According to r²SCAN, Ta2Ir2In (space group No. 127) has a Fermi-level DOS including spin-orbit effects of 0.51 per eV per atom.
According to r²SCAN, La5MgSn3 (space group No. 193) has a minimum La–Sn interatomic distance of 3.28 Å, a minimum La–Mg interatomic distance of 3.40 Å and a NN La–La separation of 3.43 Å.
At the HSE06 level, Mn8O13F3 (space group P1) shows a calculated band gap Eg of 0.99 eV.
According to r²SCAN, Ti3Rh2Zn3 (space group P-62m) has an average atomic basin volume of titanium from Bader analysis of 10.4 Å3, an average atomic basin volume of rhodium from Bader analysis of 20.4 Å3 and an average atomic basin volume of zinc from Bader analysis of 17.1 Å3.
According to r²SCAN, VCr2 (space group No. 139) has a mean ε2 over 800–2500 nm (interband only, no Drude term) of 17.
At the r2SCAN shifted to the HSE06 gap level, Ga2O3 (space group P63/mmc) shows a refractive index in the long-wavelength limit of 1.91, an ε∞ of 3.63, a n(589 nm) of 1.94, a double refraction at long wavelengths of 0.049, a 589 nm birefringence of 0.044 and an Abbe value of 39. In the lab, Ga2O3 (C2/m) shows a refractive index of 1.88 (single crystal, at 980 nm, higher of two values). In the lab, Ga2O3 (β, C2/m) shows an electronic permittivity of 3.6.
According to r²SCAN, Ca8In (space group No. 139) has an enthalpy of formation of -0.11 eV atom⁻¹.
At the r2SCAN+U+rVV10 level, CuOsBr6 (space group No. 12) shows a calculated min. direct gap of 0.46 eV and a calculated Eg^SOC of 0.40 eV.
At the r²SCAN level, Rb2LaMg3F12 (space group No. 166) shows an enthalpy of formation of -3.53 eV atom⁻¹.
According to r²SCAN, Sc4NiIr2Zn (space group No. 166) has a mean Bader charge on scandium atoms of 1.57 e, a mean Bader charge on nickel atoms of -1.01 e, a mean Bader charge on iridium atoms of -2.33 e and a mean Bader charge on zinc atoms of -0.61 e.
At the r2SCAN+rVV10 level, La3N2Cl3 (space group Cmcm) shows an effective mass of holes in the a direction of 0.96 m0 and a c-axis hole effective mass of 13 m0.
At the r²SCAN level, TbCr4Al8 (space group No. 139) shows an elastic constant C11 of 235 GPa, an elastic constant C12 of 29.3 GPa, an elastic constant C13 of 41.5 GPa, an elastic constant C33 of 189 GPa, an elastic constant C44 of 88.7 GPa and an elastic constant C66 of 75.0 GPa.
According to r2SCAN+SOC, CsInCl2F2 (space group No. 123) has a spin splitting of the valence band of 0.00 meV, a valence-band spin-splitting coefficient α of 0.00 eV Å, an energy separation of the spin-split conduction bands of 0.00 meV and a linear spin-splitting coefficient of the conduction band of 0.00 eV Å.
At the r2SCAN+U level, TlNpF5 (space group No. 71) shows an average atomic basin volume of thallium from Bader analysis of 32.5 Å3, an average atomic basin volume of neptunium from Bader analysis of 17.2 Å3 and an average atomic basin volume of fluorine from Bader analysis of 18.2 Å3.
According to r²SCAN, Zr3N2S (space group P63/mmc) has an unscreened free-electron (Drude) plasma energy of 3.19 eV, a lowest plasmon energy ħω_pl of 15.61 eV, a plasmonic FOM (−Re ε/Im ε) at 633 nm of 0.65, a percentage of solar radiation absorbed by an opaque slab of 31 %, a visible light transmittance of a 10 nm film of 24 % and a width of the energy range where the principal components of Re ε differ in sign of 0.00 eV.
At the r2SCAN+rVV10 level, Cs2PdAt2Cl4 (space group No. 139) shows an energy separation between the two highest valence bands of 0.00 eV.
According to r²SCAN, V2Mo8Al (space group No. 12) has an elastic constant C11 of 355 GPa, an elastic constant C12 of 183 GPa, an elastic constant C13 of 176 GPa, an elastic constant C22 of 358 GPa, an elastic constant C23 of 181 GPa and an elastic constant C33 of 361 GPa.
According to r²SCAN, La2YScP4 (space group No. 10) has a L* of 65, an a* coordinate in CIELAB color space of 0.00, a b* of -1 and a CIELAB chroma of 1.
At the r²SCAN level, RhPt4Cu5 (space group P-1) shows a mean Bader charge on rhodium atoms of 0.04 e, a mean Bader charge on platinum atoms of -0.43 e and a mean Bader charge on copper atoms of 0.33 e.
According to r2SCAN+U, Li4PbMnO6 (space group No. 5) has a magnetic moment per atom of 0.00 μ_B/atom.
At the r2SCAN+rVV10 level, C16H16Cl2O2Sn (space group No. 9) shows a bulk/shear modulus ratio of 3.25, a longitudinal sound velocity of 3.11 km s⁻¹, a transverse wave speed cT of 1.45 km s⁻¹, an average elastic wave velocity vm of 1.64 km s⁻¹, a ΘD of 219 K and a κph,min of 0.68 W/mK.
According to r2SCAN+rVV10, C2H5K2NO5S2 (space group No. 14) has an energy separation between the two highest valence bands of 0.00 eV.
At the r²SCAN level, VP (space group No. 109) shows a modulus of rigidity (G) of 119 GPa, a Young's modulus of elasticity of 295 GPa, a Poisson's coefficient ν of 0.24, a calculated density of 5.16 g cm⁻³, a hydrostatic bulk modulus of 185 GPa and a universal anisotropy index A^U of 0.46. Measurements on VP (P63/mmc) find a density of 5 g/cm³ (X-ray).
According to r²SCAN, La2Pd6Si3 (space group No. 189) has a minimum Pd–Si interatomic distance of 2.44 Å and a minimum La–Pd interatomic distance of 3.01 Å.